{"formula": "OH-terminated amorphous SiO₂ (4.1 OH nm⁻²)", "case": "band of the antisymmetric Si-C stretch of CH3 bonded to Si (mixed with the rock of CH3 bonded to Si; skeletal bend at Si bonded to two C, N and O; one mode per cell) at the reacting site after the step O-H* + SiMe3(NMe2) → O-SiMe2(NMe2)* + CH4, 1.5 nm² supercell", "xc": "PBEsol", "remark": "one small patch, and a learned potential made the glass; the product may have lower forms", "average length of the stretching bonds [Å]": 1.854}
{"formula": "Si(001)-(2×1) slab with the remaining surface sites passivated by hydrogen", "case": "band of the symmetric Ge-H stretch of GeH3 bonded to Ge (one mode per cell) at the reacting site after the step GeH4(g) → GeH3* + H* (at the two atoms of one dimer (bare Si and bare Ge)), 2.4 nm² supercell", "xc": "rev-vdW-DF2", "remark": "the product may have lower forms", "average length of the stretching bonds [Å]": 1.542}